Computed values

Task: estimate the HISS result for interstitial H near the interface of amorphous Al2O3 on SnO(001) (within amorphous Al$_2$O$_3$, 4.9 Å off interface 2, attached to 1 O in charge state q = +1, to 2 Al in charge state q = -1) (remark: one site in one model; one charge is only metastable; the same calculation in HSE06 missed its lab check).
Answer: (+1/0) charge transition level above the VBM of SnO 1.84 eV